First-principles data

| Compound | Symmetry | System | Theory | Remark | Surface energy [J/m²] |
|---|---|---|---|---|---|
| (100)-oriented Pd7SnGe2 surface | #139 | 6.0 Å slab | PBEsol | - | 1.41 |
| Cd3Zn2S2Te3 | Imm2 | (100) surface, 8.6 Å film | PBEsol | - | 0.30 |
| (100)-oriented CaFeCoC2 surface | #119 | 10.2 Å slab | HSE06 | doubtful: it includes the strain energy of another functional's geometry | 2.10 |
| (110)-oriented Ba4Mg5Y surface | #123 | 11.6 Å slab | PET-OMat-S (machine-learned potential) | - | 0.34 |
| BaIrAs2 | Cmcm | (001) surface, 9.0 Å film | SOGGA | doubtful: it includes the strain energy of another functional's geometry | 0.85 |
| (10-10)-oriented Sr2MgS3 surface | #164 | 14.0 Å slab | PET-OMat-S (machine-learned potential) | - | 0.79 |
| (101)-oriented Nb5Al3 surface | #140 | 11.3 Å slab | PBEsol | - | 2.33 |
| (001)-oriented IrAsTe surface | #198 | 6.2 Å slab | PET-OMAD-S (machine-learned potential) | - | 1.11 |
| (0001)-oriented Pd3Te2 surface | #155 | 5.3 Å slab | r2SCAN+rVV10 | - | 1.18 |
| (10-11)-oriented Ba2Ag6In surface | #164 | 8.2 Å slab | PBEsol | - | 0.78 |
| (11-20)-oriented IrCo2NiGa4 surface | #166 | 4.1 Å slab | HSE06 | doubtful: it includes the strain energy of another functional's geometry | 1.28 |
| MgCu5 | C2/m | (100) surface, 7.8 Å film | PET-OMAD-S (machine-learned potential) | - | 1.85 |